Computed values

r2SCAN meta-GGA predicts that interstitial F at the B20 CoSi(001)/Ru(0001) coincidence interface (lowest-energy site, 1 solute per 0.96 nm², 5:15 coincidence of surface cells, 11.6° rotation, Ru strained 2.5% and -1.4%) (remark: an idealized interface, with no sites tried inside the Ru; r2SCAN probably overstates its magnetism; may not be fully relaxed; the host has moments that may be an artifact; the interface was relaxed in a higher electronic state) has a solute-to-nearest-Si distance for the F solute of 1.68 Å, a solute-to-nearest-Co distance for the F solute of 2.00 Å, a Bader charge of solute F of -0.92 e, a Hirshfeld magnetic moment of the fluorine solute of 0.01 μB and a Voronoi cell volume of the F solute of 10.5 Å³.